hydrogenated amorphous silicon carbonitride (SiCN:H) with 39% H (modelled as Si36N22C28H54), reaction Si-N + HCl → Si-Cl + H-N of one molecule with one Si-N bond, at one 1.79 Å bond picked for a low product and as typical, with the attacked Si bonded to 4 N, and the leaving N to 3 Si at angles of 112° and 127° to the bond, in the product; r²SCAN+rVV10 (remark: the glass is a bond-switching model); atoms-in-molecules (AIM) charge on the Si undergoing attack: 3.08 e; q$_{Bader}$(leaving N): -2.04 e; net Bader charge on the reacting molecule's Cl: -0.78 e; net Bader charge on the transferring H: 0.47 e
α-cristobalite SiO$_{2}$(101) slab terminated by single silanols at a coverage of 4.9 nm⁻², reaction O-H* + Ru(EtCp)2 → O-Ru(EtCp)* + EtCpH (Ru(EtCp)2 = bis(ethylcyclopentadienyl)ruthenium) at a full inhibitor layer of (dimethylamino)trimethylsilane (bound by SiMe3(NMe2) + H* → SiC3H9* + C2H7N; 2.5 per nm²), less one molecule per cell,, lateral cell area 1.63 nm², under 10 Pa of gas; transition-state theory on ωB97M-V//r²SCAN+rVV10 (remark: not checked against measurements; from a constrained structure, not a true saddle; with estimated vibrations); Arrhenius activation energy at 250 °C, relative to the adsorbed state: 2.74 eV; log10[k(250 °C)/s⁻¹] for the adsorbed precursor state reacting: -15.3; log10(k$_{rev}$/s⁻¹) at 250 °C: 3.9; log10 of the reaction probability per surface collision at 250 °C: -25.7
uncovered (0001) face of cobalt, C atom (in CH3O2S; bonded to 3 H and S) of reacted MeSO3H (split into CH3O2S (on Co) and OH (on Co)), 1.19 nm⁻² coverage; PBEsol ΔSCF on r²SCAN+rVV10 geometries (remark: not checked against measurements; other products may be lower); core-level C 1s binding-energy shift (relative to C bonded to 3 H and S in gaseous MeSO3H, after adding the adsorbate-free surface's work function): -1.86 eV
electron-impact polar dissociation of Ir(NH$_{3}$) gas to Ir⁻ + NH$_{3}$⁺; ωB97M-V//ωB97X-D3(BJ) (remark: not checked against measurements); 0 K thermochemical limit for the reaction: 9.71 eV
monoclinic HfO$_{2}$ (space group #14), Tc substituting for Hf, spin-polarized, total moment 0 μB at charge state +3 and 1 μB at charge state +2; DD-r²SCAN (remark: the host itself traps this carrier about as well); transition level ε(3+/2+) measured from the VBM: 0.68 eV; transition level ε(3+/2+) measured down from the CBM: 5.90 eV
CCC on Ru(0001); optB88-vdW//rev-vdW-DF2 (remark: the same calculation in rev-vdW-DF2 missed its lab check); ΔE$_{f}$ [CH$_{4}$(g)/H$_{2}$(g) reference]: 4.45 eV
3C-SiC (space group F-43m), vacancy of C next to a vacancy of Si, 3C polytype, charge 0, spin 1, about C3v symmetry; PBEsol on HSE06 geometries; integrated spin density summed over all C sites: 1.81 electrons; integrated spin density summed over all Si sites: 0.19 electrons
β-N$_{4}$Si$_{3}$, Al interstitial; r²SCAN (remark: the spin is unsure; a lower state may be missing; the guest may have taken a host atom's site); N$_{unpaired}$ (q = 0): 1; N$_{unpaired}$ (q = -1): 0.0; on-site magnetic moment of Al in the 0 charge state, integrated over the PAW sphere: 0.00 μB
0.25 ML O(fcc)/Ir(111)-(2×2), C atom (in C4H10Al; bonded to 3 H and C; one of 2 alike) of reacted AlEt3 (split into C4H10Al (on Ir and O) and C2H5 (on O)), 0.98 nm⁻² coverage; PBEsol ΔSCF on r²SCAN+rVV10 geometries (remark: its lab check passed, but had no case like this; other products may be lower); C 1s XPS peak position on a Fermi-referenced binding-energy scale calibrated with one measured line: 283.98 eV
N,N'-diisopropyl-N'',N''-dimethylguanidine adsorbed on bare Cu(111), coverage 0.67 per nm², intact; r²SCAN+rVV10; net Bader charge of the adsorbate: 0.08 e; work function change upon adsorption: -1.40 eV
InGaZnO$_{4}$ with an amorphous structure, O atom (bonded to 2 In and 1 Ga; 3.31 Å from the defect) at an O vacancy holding one H (charge +1; as H on metal; the missing O was bonded to 2 Ga and 1 Zn; nearest metals Ga at 1.8 Å, Zn at 2.0 Å, Ga at 2.8 Å, In at 2.9 Å and In at 3.4 Å); r²SCAN (remark: not checked against measurements; a learned potential made the glass; includes a lasting rearrangement of the glass; without the cell's charged background, about 0.2 eV higher per unit of positive charge; with the core hole its sign may differ); initial-state ΔBE(O 1s) vs. the O mean in the defect-free film: -0.05 eV; change in the atom's initial-state O 1s binding energy on introducing the defect: 0.01 eV
HfO$_{2}$/Si(001), O atom (bonded to 3 Hf at 1.96 to 2.19 Å; 2.2 Å into the amorphous HfO2 from the interface) in a stack; HSE06 (remark: one small model of the interface); IAO-derived net atomic charge q(O) in the ground state: -0.72 e
diamond cubic Si (space group Fd-3m), Ge on Si's site next to Zn on Si's site, charge -1, spin 1/2, about Cs symmetry, nucleus: Si with 4 Si at 2.36 Å, 3.81 Å from the atom with the most spin, mean of 2 alike; r²SCAN on HSE06 geometries (remark: sensitive to the k-mesh; the isotropic part lacks core polarization); isotropic hyperfine interaction with the ²⁹Si nucleus: -19.5 MHz; axial spin-dipolar term b of the ²⁹Si A-tensor (A∥ = a$_{iso}$ + 2b): -4.68 MHz
clean (110) facet of W, reaction MoCp2H2 → MoH(C5H5)2* + H* (MoCp2H2 = bis(cyclopentadienyl)dihydridomolybdenum) at a full inhibitor layer of butanethiol (bound by BuSH → C4H9* + S* + ½ H2; 2.7 per nm²), less one molecule per cell,, lateral cell area 1.48 nm², under 10 Pa of gas; transition-state theory on optB88-vdW//r²SCAN+rVV10 (remark: not checked against measurements; assumes that the H is carried off; its electronic state is in doubt; the inhibitors move aside, over an unknown barrier; with estimated vibrations); lg(r$_{net}$ / s⁻¹) per site, competing pathways excluded, T = 150 °C: 4.2; lg(r$_{net}$ / s⁻¹) per site, competing pathways excluded, T = 250 °C: 4.2; lg(r$_{net}$ / s⁻¹) per site, competing pathways excluded, T = 350 °C: 4.1
CH$_{3}$C(CH$_{3}$)O on Mo(110); optB88-vdW//rev-vdW-DF2 (remark: the same calculation in rev-vdW-DF2 missed its lab check on binding energies); harmonic-oscillator adsorption free energy at 10 Pa, 200 °C: -0.58 eV; harmonic-oscillator adsorption free energy at 10 Pa, 300 °C: -0.29 eV; harmonic-oscillator adsorption free energy at 10 Pa, 400 °C: -0.01 eV
AlN (10$\bar{1}$0) surface, OH:Al = 1:1 and H:N = 1:1 in the top layer, OH on Al and H on N, reaction O-H* + HfCl4 → O-HfCl3* + HCl (first ligand exchange), A = 0.93 nm² per surface cell; transition-state theory on ωB97M-V//r²SCAN+rVV10 (remark: r2SCAN+rVV10 missed its lab check on barriers; a lower path may exist); log10(k/s⁻¹) from the adsorbed state at 100 °C: -6.1; log10(k/s⁻¹) from the adsorbed state at 200 °C: -2.1; log10(k/s⁻¹) from the adsorbed state at 300 °C: 0.5; log10(k/s⁻¹) from the adsorbed state at 400 °C: 2.3
a stack of α-In2Se3 (fourfold side up), α-In2Se3 (fourfold side down) and α-In2Se3 (fourfold side down) (bottom to top) in AcBbA BaAcB AbBcA stacking, sites lettered from the bottom, anions in capitals; LDA (remark: not checked against measurements; rough, as the gap is nearly or fully closed); VBM energy with the top-side vacuum level set to zero: -6.486 eV; conduction band minimum relative to the top vacuum level: -6.564 eV
the gas-phase dissociative ionization e⁻ + CH2NHMe → NHMe⁺ (rearranged) + CH2 + 2 e⁻, parent molecule: methylaminomethyl radical; ωB97M-V//ωB97X-D3(BJ) (remark: not checked against measurements); 0 K thermochemical limit for the reaction: 10.22 eV
SiCl2CH3 adsorbed on Si-terminated C49-TiSi2(021) (axes a < c < b); optB88-vdW//rev-vdW-DF2 (remark: the same calculation in rev-vdW-DF2 missed its lab check); ΔE$_{form}$ (ref. CH$_{4}$(g), SiH$_{4}$(g), HCl(g), H$_{2}$(g)): -2.44 eV
an isolated pair of neutral Kr and Sr atoms, lowest electronic state found, head-on collision, by centre-of-mass energy; scalar-relativistic ωB97M-V (remark: not checked against measurements); closest-approach distance at 1000 eV: 0.629 Å; closest-approach distance at 3000 eV: 0.4468 Å